Task: estimate the r2SCAN+rVV10 result for the reaction Ge-S + H2 → Ge-H + H-S of one molecule with one Ge-S bond in amorphous GeS2 (at one 2.26 Å bond picked as typical, with the attacked Ge bonded to 4 S, and the leaving S to 2 Ge at an angle of 82° to the bond, in the product) (remark: a learned potential made the glass).
Answer: partial charge of the attacked germanium from Bader analysis 1.38 e, QTAIM charge of the leaving S atom -0.34 e, AIM charge on the attacking hydrogen atom from the reactant molecule -0.27 e and q_Bader(transferred H) 0.01 e